Compound, Symmetry, System, Theory, Remark, Result
Cu2O(111) (clean surface), -, "C atom (in C2H5; bonded to 2 H and C, and to O of the surface) of reacted GaEt3 (split into C4H10Ga (on O) and C2H5CuO (with CuO from the slab, with no bond to the surface)), coverage 0.81 per nm²", PBEsol ΔSCF on r2SCAN+rVV10 geometries, "not checked against measurements; another termination may be more stable; the surface is metastable, as it has a lower form; includes a rearrangement of the slab; other products may be lower", "ΔBE(C 1s) relative to C bonded to 2 H, C and Ga in gaseous GaEt3 1.33 eV"
the reaction Ru(cymene)* + O* → Ru(cyclo[C(C(CH3)2)CHCHC(CH3)CHCH])* + OH* on Ru(10-11), -, cymene: p-cymene, harmonic transition-state theory on r2SCAN+rVV10//rev-vdW-DF2, "the same calculation in rev-vdW-DF2 missed its lab check on barriers; an adsorbate's ring lies on the surface, and has nearly left its metal; the barrier may be too low, as DFT didn't follow the whole path", base-10 logarithm of the per-site reverse rate constant in s⁻¹ at 300 °C and unit coverages -2.3
Mn-for-Al substitution at the Σ3 (112)[1-10] STGB of L1₂-ordered Al3Sc, -, 0.61 solute atoms per nm², r2SCAN + Landauer transport, this method missed its lab check on pure metals' clean boundaries; what a magnetic solute adds depends strongly on the functional; may not be converged, AR_↑ 3.69 fΩ m²; AR_↓ 3.75 fΩ m²
wurtzite AlN, P63mc, "substitutional Y on the Al site paired with substitutional Mg on the Al site (Y_Al–Mg_Al), charge +1, spin 1, about C1 symmetry, nucleus: Y with 5 N at 2.14 to 2.83 Å, part of the defect, 2.19 Å from the atom with the most spin", DFT-HSE06, the isotropic part lacks core polarization, A_iso(⁸⁹Y) -11.0 MHz; Y-89 axial HFCC b (A∥ = a_iso + 2b) -7.24 MHz